First-principles data

Ni16CrSi7O32 (space group P-43m, cubic) / r2SCAN+U (remark: the magnetic order is undecided) / net magnetic moment: 0.2 μB per atom
B2SeS (space group P3m1) / optB86b-vdW / net magnetic moment: 0.0 μB per atom
CaAl4 (space group I4/mmm, tetragonal) / r2SCAN / net magnetic moment: 0.0 μB per atom
Cs2Ba2SrO4 (space group R3m, rhombohedral) / r2SCAN+rVV10 / net magnetic moment: 0.0 μB per atom
Ti6MnCu4Cd2 (space group I4/mmm) / r2SCAN / net magnetic moment: 0.0 μB per atom
2H-WSeS / optB86b-vdW / net magnetic moment: 0.0 μB per atom
Cs2MgBeAs2 (space group Ibam, orthorhombic) / optB86b-vdW / net magnetic moment: 0.0 μB per atom
tetragonal Mg2TiO4 / HSE06 / net magnetic moment: 0.0 μB per atom
Pd5Cd (space group Cmmm, orthorhombic) / r2SCAN / net magnetic moment: 0.0 μB per atom
NaBiTe2 (space group Fd-3m, cubic) / r2SCAN+rVV10 / net magnetic moment: 0.0 μB per atom
K3AgSn2O6 (space group P21, monoclinic) / r2SCAN / net magnetic moment: 0.0 μB per atom
La11Se8S8 (space group C2, monoclinic) / r2SCAN / net magnetic moment: 0.0 μB per atom
Zr9Ta3Pd32Al14 (space group Cmm2, orthorhombic) / r2SCAN / net magnetic moment: 0.0 μB per atom
HoGa2 (space group Imma, orthorhombic) / HSE06 (remark: 4f moments left out) / net magnetic moment: 0.0 μB per atom
fluorite-type HgF2 / r2SCAN+rVV10 / net magnetic moment: 0.0 μB per atom
RuOsTe4 (space group P212121, orthorhombic) / r2SCAN+rVV10 / net magnetic moment: 0.0 μB per atom
SrLaAlTiO6 (space group P4mm, tetragonal) / HSE06 / net magnetic moment: 0.0 μB per atom
K7AgV8Te8O48 (space group P-3, trigonal) / r2SCAN / net magnetic moment: 0.0 μB per atom
KCa7GaSn6Te7O42 (space group P1, triclinic) / r2SCAN+rVV10 / net magnetic moment: 0.0 μB per atom
CuS4O13 (space group C2/c, monoclinic) / r2SCAN+U+rVV10 (remark: the magnetic order is undecided) / net magnetic moment: 0.1 μB per atom
V2W2O11 (space group Amm2, orthorhombic) / r2SCAN / net magnetic moment: 0.0 μB per atom
Li2HgCl4 (space group Cmmm, orthorhombic) / r2SCAN+rVV10 / net magnetic moment: 0.0 μB per atom
Li4Mg5Ta2O12 (space group F222, orthorhombic) / r2SCAN / net magnetic moment: 0.0 μB per atom
Zr5W3Re4Si6 (space group Amm2, orthorhombic) / r2SCAN / net magnetic moment: 0.0 μB per atom